Simulation summary

Compound, Space group, Case, Method, Remark, Electron affinity [eV]
InMnGaF6, P312, "(11-20) surface, 8.1 Å film", HSE06, -, 2.4
orthorhombic zinc diphosphide(100) surface, Pna2₁, 18.4 Å film, HSE06, -, 3.2
tetragonal iron trialuminide(001) surface, P4₂/mnm, 12.6 Å film, HLE17, -, 4.5
monoclinic YClBr₂, C2/m, "ultrathin sheet, 5 layers", optPBE-vdW, -, 3.7
monoclinic CuNbTe₂(010) surface, P2₁/m, 7.5 Å film, r2SCAN, -, 4.2
MgTiO3, P-1, "(001) surface, 10.1 Å film", mTASK, -, 2.3
InGaSe2, P3m1, "sheet, 3 layers", HSE06@PBE, doubtful, 4.2
trigonal ZnCaO₂(101̄0) surface, P3₁21, 6.3 Å film, PBEsol, -, 2.5